DFT results

Within transition-state theory on HSE06-D3(BJ)//r2SCAN+rVV10, the reaction [C5H7O2]* + MoCl5 → Cl* + [C5H7O2]MoCl4* at a full inhibitor layer of acetylacetone (enol) (bound by Hacac + OH* → C5H7O2* + H2O; 3.3 per nm²) on amorphous HfO2 with 6.7 OH per nm² (1.19 nm² cell, gas at 10 Pa) (remark: not checked against measurements; an electron may have moved between the precursor and the surface; its electronic state is in doubt; one patch of a glass that a learned potential made; the adsorbed precursor is ionized, so this holds only at about one per cell; the product can fall back, so it assumes a further step that takes 1 s; with estimated vibrations) is found to have a log10 of the site-normalised net rate (s⁻¹) at 250 °C, parallel reactions not considered of -13.7, a log10 of the site-normalised net rate (s⁻¹) at 400 °C, parallel reactions not considered of -13.8 and a log10 of the site-normalised net rate (s⁻¹) at 550 °C, parallel reactions not considered of -13.8.